[GGA-PBEsol] Ra2ZnBi2 (space group Ibam): shear modulus (Hill average) = 14.80 GPa, Young's modulus (Hill average) = 38.09 GPa, Poisson's ratio (Hill average) = 0.287, longitudinal speed of sound in a polycrystal = 2.492 km/s, transverse speed of sound in a polycrystal = 1.363 km/s
[MACE-MPA-0 (machine-learned potential)] Nb4Mn4Ru4Al3Ga (space group P-43m): shear modulus (Hill average) = 103.4 GPa, Young's modulus (Hill average) = 266.1 GPa, highest zone-centre vibration of the computed cell = 330.0 cm⁻¹, energy of mixing from NbMnRuGa and NbMnRuAl in the F-43m structure = 2.098 meV/atom, Poisson's ratio (Hill average) = 0.286, longitudinal speed of sound in a polycrystal = 6.481 km/s
[PET-MAD-S 1.6 (machine-learned potential)] Mg4PtSi2 (space group R-3m): shear modulus (Hill average) = 37.84 GPa, Young's modulus (Hill average) = 95.06 GPa, elastic constant C11 = 114.1 GPa, elastic constant C12 = 40.64 GPa, elastic constant C13 = 30.30 GPa, elastic constant C33 = 157.4 GPa
[MACE-MPA-0 (machine-learned potential)] Mn3Re3Cd2Ge4 (space group Cmmm): shear modulus (Hill average) = 56.45 GPa, Young's modulus (Hill average) = 145.5 GPa, highest zone-centre vibration of the computed cell = 225.1 cm⁻¹, Poisson's ratio (Hill average) = 0.289, longitudinal speed of sound in a polycrystal = 4.431 km/s, transverse speed of sound in a polycrystal = 2.414 km/s
[GGA-PBEsol] Sr6ZrO8 (space group Fm-3m): shear modulus (Hill average) = 58.52 GPa, Young's modulus (Hill average) = 145.1 GPa, elastic constant C11 = 176.7 GPa, elastic constant C12 = 51.11 GPa
[PET-OMAD-S (machine-learned potential)] MgZnPb4Sn4Te10 (space group Pm): shear modulus (Hill average) = 17.63 GPa, Young's modulus (Hill average) = 46.41 GPa, highest zone-centre vibration of the computed cell = 187.4 cm⁻¹, Poisson's ratio (Hill average) = 0.316, longitudinal speed of sound in a polycrystal = 3.004 km/s, transverse speed of sound in a polycrystal = 1.558 km/s
[PET-OMat-S (machine-learned potential)] Ga3Al2P4Sb (space group Imm2): shear modulus (Hill average) = 40.43 GPa, Young's modulus (Hill average) = 101.5 GPa, Poisson's ratio (Hill average) = 0.255, Vickers hardness (empirical estimate) = 6.106 GPa, longitudinal speed of sound in a polycrystal = 5.726 km/s, transverse speed of sound in a polycrystal = 3.283 km/s
[MACE-MPA-0 (machine-learned potential)] Pt6CuAgZn (space group Fmm2): shear modulus (Hill average) = 62.74 GPa, Young's modulus (Hill average) = 169.7 GPa, highest zone-centre vibration of the computed cell = 188.1 cm⁻¹, energy of mixing from Pt6Cu2Zn and Pt6Ag2Zn in the Fmmm structure = 11.79 meV/atom, Poisson's ratio (Hill average) = 0.352, longitudinal speed of sound in a polycrystal = 4.016 km/s
[PET-MAD-S 1.6 (machine-learned potential)] Li2RaGeTe2Se2 (space group Fmm2): shear modulus (Hill average) = 10.59 GPa, Young's modulus (Hill average) = 28.22 GPa, highest zone-centre vibration of the computed cell = 320.0 cm⁻¹, energy of mixing from Li2RaGeSe4 and Li2RaGeTe4 in the I-42m structure = 15.23 meV/atom, Poisson's ratio (Hill average) = 0.332, longitudinal speed of sound in a polycrystal = 2.920 km/s
[SevenNet-0 (machine-learned potential)] La4Y4SnGe3O2 (space group Amm2): shear modulus (Hill average) = 17.92 GPa, Young's modulus (Hill average) = 49.44 GPa, highest zone-centre vibration of the computed cell = 295.0 cm⁻¹, energy of mixing from La2Y2Sn2O and La2Y2Ge2O in the I4/mmm structure = -10.73 meV/atom, Poisson's ratio (Hill average) = 0.380, longitudinal speed of sound in a polycrystal = 3.935 km/s
[MACE-MPA-0 (machine-learned potential)] NiAu2 (space group I4/mmm): shear modulus (Hill average) = 34.41 GPa, Young's modulus (Hill average) = 95.52 GPa, elastic constant C11 = 189.7 GPa, elastic constant C12 = 116.6 GPa, elastic constant C13 = 131.2 GPa, elastic constant C33 = 150.2 GPa
[PET-OMat-S (machine-learned potential)] Nb6C5N (space group P-31m): shear modulus (Hill average) = 135.0 GPa, Young's modulus (Hill average) = 349.6 GPa, elastic constant C11 = 500.1 GPa, elastic constant C12 = 160.9 GPa, elastic constant C13 = 179.2 GPa, elastic constant C33 = 522.0 GPa
[SevenNet-l3i5 (machine-learned potential)] CuPtF6 (space group R-3): shear modulus (Hill average) = 15.44 GPa, Young's modulus (Hill average) = 39.64 GPa, elastic constant C11 = 43.61 GPa, elastic constant C12 = 13.66 GPa, elastic constant C13 = 27.30 GPa, elastic constant C33 = 67.83 GPa
[GFN1-xTB (tight binding)] Al4GaNP4 (space group Imm2): shear modulus (Hill average) = 38.14 GPa, Young's modulus (Hill average) = 97.15 GPa, highest zone-centre vibration of the computed cell = 484.6 cm⁻¹, energy of mixing from Ga5NP4 and Al5NP4 in the Imm2 structure = -18.09 meV/atom, Poisson's ratio (Hill average) = 0.273, Vickers hardness (empirical estimate) = 5.760 GPa
[BEEF-vdW] indium(II) sulfide (InS) (space group C2/m): shear modulus (Hill average) = 11.27 GPa, Young's modulus (Hill average) = 28.49 GPa, Poisson's ratio (Hill average) = 0.264
[PET-OMat-S (machine-learned potential)] Na2MgSnSe4 (space group I-4) (remark: doubtful: it relaxed to a cell whose proportions differ from the given one's by over 8%): shear modulus (Hill average) = 8.26 GPa, Young's modulus (Hill average) = 22.26 GPa, elastic constant C11 = 42.50 GPa, elastic constant C12 = 21.59 GPa, elastic constant C13 = 22.01 GPa, elastic constant C33 = 22.29 GPa
[PET-MAD-S 1.6 (machine-learned potential)] Cd2Zn4S3Se3 (space group Cm): shear modulus (Hill average) = 24.69 GPa, Young's modulus (Hill average) = 65.42 GPa, highest zone-centre vibration of the computed cell = 310.1 cm⁻¹, Poisson's ratio (Hill average) = 0.325, longitudinal speed of sound in a polycrystal = 4.390 km/s, transverse speed of sound in a polycrystal = 2.235 km/s
[PET-OMat-S (machine-learned potential)] Hg2Zn3Se2STe2 (space group Cm): shear modulus (Hill average) = 19.65 GPa, Young's modulus (Hill average) = 51.48 GPa, highest zone-centre vibration of the computed cell = 272.6 cm⁻¹, energy of mixing from Hg2Zn3Se3Te2 and Hg2Zn3S3Te2 in the Cm structure = 0.474 meV/atom, Poisson's ratio (Hill average) = 0.310, longitudinal speed of sound in a polycrystal = 3.385 km/s
[BEEF-vdW] CaZrNbVO8 (space group I-4m2): shear modulus (Hill average) = 31.32 GPa, Young's modulus (Hill average) = 86.87 GPa, elastic constant C11 = 215.2 GPa, elastic constant C12 = 68.48 GPa, elastic constant C13 = 83.35 GPa, elastic constant C33 = 258.4 GPa
[PET-OMAD-S (machine-learned potential)] VPdS2 (space group P-6m2): shear modulus (Hill average) = 47.12 GPa, Young's modulus (Hill average) = 125.0 GPa, elastic constant C11 = 151.3 GPa, elastic constant C12 = 65.51 GPa, elastic constant C13 = 80.21 GPa, elastic constant C33 = 456.0 GPa
[GGA-PBEsol] InGa2Al2P5 (space group I-4m2): shear modulus (Hill average) = 44.68 GPa, Young's modulus (Hill average) = 113.4 GPa, elastic constant C11 = 149.8 GPa, elastic constant C12 = 33.41 GPa
[PET-OMAD-S (machine-learned potential)] V4W4Sn (space group Imm2): shear modulus (Hill average) = 74.22 GPa, Young's modulus (Hill average) = 199.3 GPa, highest zone-centre vibration of the computed cell = 320.9 cm⁻¹, energy of mixing from V8Sn and W8Sn in the I4/mmm structure = -55.74 meV/atom, Poisson's ratio (Hill average) = 0.343, longitudinal speed of sound in a polycrystal = 4.878 km/s
[PET-MAD-S 1.6 (machine-learned potential)] Ba3RaF8 (space group Pm-3m): shear modulus (Hill average) = 26.70 GPa, Young's modulus (Hill average) = 69.66 GPa, highest zone-centre vibration of the computed cell = 306.0 cm⁻¹, energy of mixing from RaF2 and BaF2 in the Fm-3m structure = -11.53 meV/atom, Poisson's ratio (Hill average) = 0.304, longitudinal speed of sound in a polycrystal = 4.200 km/s
[SevenNet-0 (machine-learned potential)] CaCu2Zn2 (space group I4/mmm): shear modulus (Hill average) = 14.60 GPa, Young's modulus (Hill average) = 40.53 GPa, elastic constant C11 = 79.18 GPa, elastic constant C12 = 40.96 GPa, elastic constant C13 = 56.43 GPa, elastic constant C33 = 86.40 GPa
[PET-OMAD-S (machine-learned potential)] LaIr2GeSi (space group I4mm): shear modulus (Hill average) = 92.58 GPa, Young's modulus (Hill average) = 229.8 GPa, elastic constant C11 = 275.7 GPa, elastic constant C12 = 117.7 GPa, elastic constant C13 = 87.22 GPa, elastic constant C33 = 213.1 GPa
[PET-OMat-S (machine-learned potential)] Zr2Rh2In (space group P4/mbm): shear modulus (Hill average) = 46.41 GPa, Young's modulus (Hill average) = 125.4 GPa, elastic constant C11 = 194.6 GPa, elastic constant C12 = 110.5 GPa, elastic constant C13 = 115.5 GPa, elastic constant C33 = 188.2 GPa
[PET-MAD-S 1.6 (machine-learned potential)] Sn4PSe3 (space group I4/mmm): shear modulus (Hill average) = 28.20 GPa, Young's modulus (Hill average) = 72.64 GPa, elastic constant C11 = 125.3 GPa, elastic constant C12 = 27.31 GPa, elastic constant C13 = 24.23 GPa, elastic constant C33 = 112.7 GPa
[HSE] Ga2SiS (space group I-42d): shear modulus (Hill average) = 40.27 GPa, Young's modulus (Hill average) = 101.9 GPa, elastic constant C11 = 106.5 GPa, elastic constant C12 = 57.54 GPa, elastic constant C13 = 51.91 GPa, elastic constant C33 = 114.3 GPa
[SevenNet-l3i5 (machine-learned potential)] Mg6PtAg2 (space group P-3m1): shear modulus (Hill average) = 8.87 GPa, Young's modulus (Hill average) = 25.27 GPa, elastic constant C11 = 83.87 GPa, elastic constant C12 = 55.98 GPa, elastic constant C13 = 33.64 GPa, elastic constant C33 = 92.17 GPa
[PET-OMAD-S (machine-learned potential)] Pd7InGe2 (space group I4/mmm): shear modulus (Hill average) = 50.81 GPa, Young's modulus (Hill average) = 137.7 GPa, elastic constant C11 = 211.6 GPa, elastic constant C12 = 134.4 GPa, elastic constant C13 = 128.7 GPa, elastic constant C33 = 213.3 GPa
[PET-OMat-S (machine-learned potential)] Nb2WRuO8 (space group Cmmm): shear modulus (Hill average) = 68.64 GPa, Young's modulus (Hill average) = 187.1 GPa, Poisson's ratio (Hill average) = 0.363, longitudinal speed of sound in a polycrystal = 6.767 km/s, transverse speed of sound in a polycrystal = 3.139 km/s, elastic Debye temperature = 461.1 K
[PET-MAD-S 1.6 (machine-learned potential)] Ba2ZnNAs (space group P21/m): shear modulus (Hill average) = 25.66 GPa, Young's modulus (Hill average) = 65.00 GPa, Poisson's ratio (Hill average) = 0.267, longitudinal speed of sound in a polycrystal = 3.836 km/s, transverse speed of sound in a polycrystal = 2.164 km/s, elastic Debye temperature = 241.9 K